Calculated properties

Q: What does PET-OMat-S (machine-learned potential) give for a SnZr2(101) slab (space group I4/mcm) (4.4 Å thick film)?
A: The surface energy is 1.34 J/m².

Q: What does DFT (LDA) give for the (11-20) surface of In2TeSe (space group R-3m) (4.2 Å film)?
A: The work function is 5.03 eV.

Q: What does DFT (PBEsol) give for the (010) surface of Cr3C (space group Pnma) (16.5 Å film)?
A: The density of states within about 0.2 eV of the Fermi level is 0.917 states/eV per atom.

Task: estimate the MS-PBEl result for a Ga(i)^{0} center in AlGa5Y (space group P4/mmm) (periodic cell with 28 atoms).
Answer: density of states within about 0.4 eV of the Fermi level 0.381 states/eV per atom

Q: What does rev-vdW-DF2 give for an IrRuCaSi2(100) slab (space group I-4m2) (8.2 Å thick film)?
A: The density of states within about 0.2 eV of the Fermi level is 0.572 states/eV per atom.

Q: What does optB88-vdW give for Hg3CdS3Se (space group Amm2)?
A: The calculated band gap is 0.00 eV.

Task: estimate the r2SCAN+D3(BJ) result for ZrSnS4 (space group P21/m).
Answer: mean electron mass 0.81 electron masses

Q: What does SevenNet-0 (machine-learned potential) give for Y2NO (space group R-3m)?
A: The volume is 14.5 Å³ per atom.

Task: estimate the r2SCAN+SOC result for PtLaGe3 (space group P2/m) (remark: doubtful: it includes the strain energy of another functional's geometry).
Answer: energy of formation -0.75 eV per atom

Q: What does DFT (PBEsol) give for a (100) film of Pd2PtCo3 (approximately 11 Å thick, indexed in the ordered unit cell, with Ir on the outermost Pd sites)?
A: The work function is 5.31 eV.

Q: What does r2SCAN+D3(BJ)+SOC give for güggenite (Cu2MgO3)?
A: The density of states within about 0.4 eV of the Fermi level is 0.346 states/eV per atom.

Task: estimate the EV93 result for a sheet of AlSiTe (space group R-3m) (1 layer).
Answer: electron affinity 2.78 eV

Q: What does LDA (VWN) give for Sn8AuAg (space group C222) (remark: doubtful: it includes the strain energy of another functional's geometry)?
A: The energy of mixing from AuSn4 and AgSn4 in the Ccce structure is -0.641 meV/atom.

Task: estimate the hybrid DFT (HSE06) result for a Ge(As) center in Al3InN3As (space group Pm) (1 of 4 replaced).
Answer: density of states within about 0.4 eV of the Fermi level 0.102 states/eV per atom

Task: estimate the r2SCAN+rVV10+SOC result for a V(Te)^{0} center (site 7 of 7) in SnCd2Pb4Te7 (space group Cm) (vs. pure elements, 42 atoms/cell) (remark: doubtful: it includes the strain energy of another functional's geometry).
Answer: defect formation energy 2.12 eV

Task: estimate the DFT (r2SCAN) result for a V(Cr)^{0} center in Pd3CrTi4 (space group P4/mmm) (periodic cell with 32 atoms).
Answer: density of states within about 0.4 eV of the Fermi level 1.118 states/eV per atom

Task: estimate the DFT (r2SCAN) result for a Zr(Hf) center (3-fold site) in Bi2Hf4SbP (space group P-3m1) (with 6.25% zirconium).
Answer: lattice constant a 3.961 Å, lattice constant c 13.60 Å, mean distance from the doped site to its 3 nearest neighbours 2.624 Å and change in volume per atom 0.258 %

Q: What does r2SCAN+D3(BJ) give for a neutral Zn-on-Hf antisite in Hf4CuZn (space group P4/mcc) (24-atom cell, from the pure elements)?
A: The defect formation energy is 0.45 eV.

Q: What does DFT (r2SCAN) give for a V(Al)^{0} center in AlMg3Ba2 (space group R-3m) (periodic cell with 24 atoms)?
A: The density of states within about 0.4 eV of the Fermi level is 0.794 states/eV per atom.

Task: estimate the hybrid DFT (HSE06) result for a V(P)^{0} center (site 1 of 2) in AuSr8P5 (space group I-4) (periodic cell with 28 atoms) (remark: doubtful).
Answer: calculated widest gap near the Fermi level 0.753 eV

Task: estimate the hybrid DFT (HSE06) result for an As(P) center (site 5 of 5) in Ba2P7Br (space group P21/m) (1 of 28 replaced).
Answer: lattice constant a 6.364 Å, lattice constant b 6.949 Å, lattice constant c 11.98 Å, mean distance from the doped site to its 2 nearest neighbours 2.267 Å and change in volume per atom 0.548 %

Q: What does hybrid DFT (HSE06) give for a sheet of Ge8SeS3Te4 (remark: doubtful: it includes the strain energy of another functional's geometry)?
A: The energy of mixing from Ge2SeTe and Ge2STe as such sheets is -0.243 meV/atom.

Task: estimate the DFT (r2SCAN) result for the (100) surface of GaAl2P2Sb (space group I-4m2) (10.0 Å film).
Answer: mean distance to the nearest neighbour 2.403 Å, distance between the film's outermost nuclei 8.967 Å and shortest distance between two atoms 2.327 Å

Q: What does PET-OMat-S (machine-learned potential) give for PtNi8 (space group I4/mmm)?
A: The volume is 11.4 Å³ per atom.